Computed values

Crystal  Case  Method  Remark  Result
otherwise H-passivated Si(001)-2×1 surface with rebonded SB steps  reaction AsH3(g) → AsH2* + H* (dissociative adsorption) at the two atoms of the upper terrace's last dimer (bare Si and bare Si), cell cross-section 4.73 nm² parallel to the surface  transition-state theory on rev-vdW-DF2//r2SCAN+rVV10  r2SCAN+rVV10 missed its lab check on barriers  log rate (base 10, s⁻¹ per free site) with the gas at 1 Torr as the initial state, at 400 °C 3.1; log rate (base 10, s⁻¹ per free site) with the gas at 1 Torr as the initial state, at 600 °C 3.0; log rate (base 10, s⁻¹ per free site) with the gas at 1 Torr as the initial state, at 800 °C 2.9; log rate (base 10, s⁻¹ per free site) with the gas at 1 Torr as the initial state, at 1000 °C 2.9; log10[k(400 °C)/s⁻¹], starting from the adsorbed state 9.9; log10[k(600 °C)/s⁻¹], starting from the adsorbed state 10.5
hydroxylated α-cristobalite SiO₂(101) (single silanols, 4.9 OH/nm²)  reaction O-SiH(NMe2)2* + NH2 → O-Si(NMe2)2* + NH3 (hydrogen abstraction by a radical; following O-H* + SiH(NMe2)3 → O-SiH(NMe2)2* + HNMe2; the grafted Si is bonded to one O of the surface), calculated in a cell of 1.63 square nanometers  transition-state theory on RPBE//r2SCAN+rVV10  not checked against measurements; depends by tenths of an eV on whether the radical is hydrogen-bonded; depends on whether the radical takes a hydrogen bond  lg(r/s⁻¹) per vacant site for reaction from the gas phase at 100 °C and 1 Torr 4.5; lg(r/s⁻¹) per vacant site for reaction from the gas phase at 200 °C and 1 Torr 4.0; lg(r/s⁻¹) per vacant site for reaction from the gas phase at 300 °C and 1 Torr 3.7; lg(r/s⁻¹) per vacant site for reaction from the gas phase at 400 °C and 1 Torr 3.6